First-principles data

amorphous Sb43Te57 by r2SCAN with HSE06's shift (remark: a learned potential made the glass; this method failed a lab check: Tauc gap, between like materials) → theoretical Tauc bandgap Eg 0.680 eV
amorphous Ge20S46Te34 by r2SCAN with HSE06's shift (remark: a learned potential made the glass; this method failed a lab check: Tauc gap, between like materials) → theoretical Tauc bandgap Eg 1.01 eV
amorphous SiCaOxNy (Si:Ca = 52:48, O:N = 81:19) by r2SCAN with HSE06's shift (remark: a learned potential made the glass) → theoretical Tauc bandgap Eg 5.10 eV, n(633 nm) 1.728
amorphous HfLaOxNy (Hf:La = 65:35, O:N = 94:6) by r2SCAN with HSE06's shift (remark: a learned potential made the glass) → theoretical Tauc bandgap Eg 4.51 eV, n(633 nm) 2.094
amorphous SiBOxNy (Si:B = 81:19, O:N = 94:6) by r2SCAN with HSE06's shift (remark: a learned potential made the glass) → theoretical Tauc bandgap Eg 6.45 eV, n(633 nm) 1.500
amorphous AlZrSiOxNy (Al:Zr:Si = 70:24:6, O:N = 50:50) by r2SCAN with HSE06's shift (remark: a learned potential made the glass) → theoretical Tauc bandgap Eg 3.89 eV, n(633 nm) 2.109
amorphous Hf0.39Zr0.36La0.25O1.875 by r2SCAN with HSE06's shift (remark: a learned potential made the glass) → theoretical Tauc bandgap Eg 5.23 eV, n(633 nm) 2.126
amorphous SiCaAlOxNy (Si:Ca:Al = 61:34:5, O:N = 69:31) by r2SCAN with HSE06's shift (remark: a learned potential made the glass) → theoretical Tauc bandgap Eg 5.32 eV, n(633 nm) 1.749
amorphous As35Ge35Se30 by r2SCAN with HSE06's shift (remark: a learned potential made the glass; this method failed a lab check: Tauc gap, between like materials) → theoretical Tauc bandgap Eg 0.843 eV
amorphous Ti0.56Ta0.34Zr0.1O2.17 by r2SCAN with HSE06's shift (remark: a learned potential made the glass) → theoretical Tauc bandgap Eg 4.18 eV, n(633 nm) 2.288
amorphous Ga17Sb27Se6Te50 by r2SCAN with HSE06's shift (remark: a learned potential made the glass; this method failed a lab check: Tauc gap, between like materials) → theoretical Tauc bandgap Eg 0.760 eV
amorphous Si3N4 by r2SCAN with HSE06's shift (remark: a learned potential made the glass) → theoretical Tauc bandgap Eg 4.43 eV, n(633 nm) 2.062
amorphous Ta0.7Ti0.3O2.35 by r2SCAN with HSE06's shift (remark: a learned potential made the glass) → theoretical Tauc bandgap Eg 4.29 eV, n(633 nm) 2.205
amorphous Zr0.68Al0.17Hf0.15O1.915 by r2SCAN with HSE06's shift (remark: a learned potential made the glass) → theoretical Tauc bandgap Eg 5.18 eV, n(633 nm) 2.127
amorphous La0.54Ta0.24Zr0.22O1.85 by r2SCAN with HSE06's shift (remark: a learned potential made the glass) → theoretical Tauc bandgap Eg 5.15 eV, n(633 nm) 2.087
amorphous Si0.5Na0.23P0.21Al0.06O1.73 by r2SCAN with HSE06's shift (remark: a learned potential made the glass) → theoretical Tauc bandgap Eg 6.91 eV, n(633 nm) 1.478
amorphous Si77Zr23 oxide by r2SCAN with HSE06's shift (remark: a learned potential made the glass) → theoretical Tauc bandgap Eg 5.98 eV, n(633 nm) 1.604
amorphous Hf0.8Ba0.2O1.8 by r2SCAN with HSE06's shift (remark: a learned potential made the glass) → theoretical Tauc bandgap Eg 5.58 eV, n(633 nm) 2.004
amorphous Ge22Sb7Se43Te28 by r2SCAN with HSE06's shift (remark: a learned potential made the glass; this method failed a lab check: Tauc gap, between like materials) → theoretical Tauc bandgap Eg 1.03 eV
amorphous Al0.54Hf0.26Si0.12Y0.08O1.69 by r2SCAN with HSE06's shift (remark: a learned potential made the glass) → theoretical Tauc bandgap Eg 5.88 eV, n(633 nm) 1.816
amorphous Y0.57Sc0.43O1.5 by r2SCAN with HSE06's shift (remark: a learned potential made the glass) → theoretical Tauc bandgap Eg 5.43 eV, n(633 nm) 2.026
amorphous Hf0.78Ta0.22O2.11 by r2SCAN with HSE06's shift (remark: a learned potential made the glass) → theoretical Tauc bandgap Eg 4.99 eV, n(633 nm) 2.098
amorphous Hf69Si23Al8 oxide by r2SCAN with HSE06's shift (remark: a learned potential made the glass) → theoretical Tauc bandgap Eg 5.65 eV, n(633 nm) 1.939
amorphous S32Sb40Se28 by r2SCAN with HSE06's shift (remark: a learned potential made the glass; this method failed a lab check: Tauc gap, between like materials) → theoretical Tauc bandgap Eg 1.62 eV
amorphous Hf0.78Mg0.22O1.78 by r2SCAN with HSE06's shift (remark: a learned potential made the glass) → theoretical Tauc bandgap Eg 5.58 eV, n(633 nm) 2.037
amorphous Ge34Se21Te45 by r2SCAN with HSE06's shift (remark: a learned potential made the glass; this method failed a lab check: Tauc gap, between like materials) → theoretical Tauc bandgap Eg 0.617 eV
amorphous Ga8In18Te74 by r2SCAN with HSE06's shift (remark: a learned potential made the glass; this method failed a lab check: Tauc gap, between like materials) → theoretical Tauc bandgap Eg 0.803 eV
amorphous Hf55Al25Si20 oxide by r2SCAN with HSE06's shift (remark: a learned potential made the glass) → theoretical Tauc bandgap Eg 5.79 eV, n(633 nm) 1.890
amorphous Si70Al23Y7 oxynitride with 65% N by r2SCAN with HSE06's shift (remark: a learned potential made the glass) → theoretical Tauc bandgap Eg 4.68 eV, n(633 nm) 1.918
amorphous AlHfOxNy (Al:Hf = 77:23, O:N = 51:49) by r2SCAN with HSE06's shift (remark: a learned potential made the glass) → theoretical Tauc bandgap Eg 3.75 eV, n(633 nm) 2.055
amorphous Hf0.92Mg0.08O1.92 by r2SCAN with HSE06's shift (remark: a learned potential made the glass) → theoretical Tauc bandgap Eg 5.56 eV, n(633 nm) 2.066
amorphous Si0.59Zr0.24B0.17O1.915 by r2SCAN with HSE06's shift (remark: a learned potential made the glass) → theoretical Tauc bandgap Eg 5.89 eV, n(633 nm) 1.626